Calculated properties

amorphous Si49Y29Sc22 oxide | HSE (remark: a learned potential made the glass) | computed band gap (tail states included): 5.873 eV
a-(Zr₀.₆₆Hf₀.₃₄)O₂ | r2SCAN+rVV10 (remark: a learned potential made the glass) | harmonic specific heat at 100 K: 0.145 kJ/(kg K) | harmonic specific heat at 150 K: 0.226 kJ/(kg K) | harmonic specific heat at 200 K: 0.290 kJ/(kg K) | harmonic specific heat at 250 K: 0.337 kJ/(kg K) | harmonic specific heat at 300 K: 0.371 kJ/(kg K) | harmonic specific heat at 400 K: 0.414 kJ/(kg K)
a-HfAlON (35.2 at.% Hf, 3.9 at.% Al, 30.5 at.% O and 30.5 at.% N) | r2SCAN+rVV10 (remark: a learned potential made the glass) | average BEC of Al: 2.96 e | average BEC of Hf: 4.85 e | average BEC of N: -3.31 e | average BEC of O: -2.67 e
Co–Fe–B metallic glass (66 at.% Co, 7 at.% Fe and 27 at.% B) | r²SCAN (remark: a learned potential made the glass; this method failed its lab check) | phonon thermal conductivity at 300 K: 0.89 W/(m K)
amorphous hafnium yttrium aluminum titanium oxide (Y/(Hf+Y+Al+Ti) = 0.24, Al/(Hf+Y+Al+Ti) = 0.11, Ti/(Hf+Y+Al+Ti) = 0.11) | r2SCAN+rVV10 (remark: a learned potential made the glass) | Cahill-Pohl lower limit to the thermal conductivity at 300 K: 0.98 W/(m K) | Cahill-Pohl minimum thermal conductivity at high temperature: 1.1 W/(m K) | longitudinal speed of sound: 5.24 km s⁻¹ | shear sound velocity: 2.72 km s⁻¹
a-HfLaON (31.2 at.% Hf, 6.4 at.% La, 43 at.% O and 19.3 at.% N) | r²SCAN (remark: a learned potential made the glass) | static relative permittivity: 23.710
a-As–Sb–Te–Se (8 at.% As, 18 at.% Sb, 47 at.% Te and 27 at.% Se) | r2SCAN with HSE06's shift (remark: a learned potential made the glass) | refractive index at 1550 nm: 4.436
amorphous Mo52W25Ni14Co9 | r²SCAN (remark: a learned potential made the glass; some cells are partly ordered) | volumetric mass density: 12.2 g/cm3